We ran r2SCAN+rVV10 on the band of the bend of SiH bonded to four Si (2 modes per cell) at the reacting site after the step BH3(g) → BH2* + H* (at an adatom and the nearest rest atom (bare Si and bare Si)) on clean Si(111)-2×2 with adatoms (slab model with a cell area of 1.5 nm²) (remark: the product may have lower forms) and found that its ω_harm (lowest mode of the band) is 570 cm-1 and its highest harmonic normal-mode frequency within the band is 576 cm-1.
We ran r2SCAN+rVV10 on the band of the umbrella of CH3 bonded to Si (3 modes per cell) at the reacting site after the step N-H* + SiMe3(NMe2) → N-SiMe3* + HNMe2 on (101) facet of SiO2 (α-cristobalite) terminated by NH2 at an areal density of 4.9 nm⁻² (slab model with a cell area of 1.6 nm²) (remark: such values missed their lab check in r2SCAN+rVV10; one of several forms of this termination; the product may have lower forms) and found that its ω_harm (lowest mode of the band) is 1251 cm-1, its highest harmonic normal-mode frequency within the band is 1266 cm-1, its harmonic wavenumber for polarization perpendicular to the surface is 1262 cm-1 and its band position (harmonic, electric vector parallel to the surface) is 1255 cm-1.